At the PBEsol on r2SCAN geometries level, the recoil ejection of H from the surface of fluorinated monoclinic HfO2(001), with 7.6 bridging F per nm², then modified (added HF: 0.9 per nm²) (kick along the outward normal to the H atom, which has 1 H-O bond to the surface and lies 0.04 Å below the highest atom, 1.06 nm² cell at 0 K) (remark: not checked against measurements) shows a single-point removal energy of neutral H with no geometry optimization of 5.57 eV.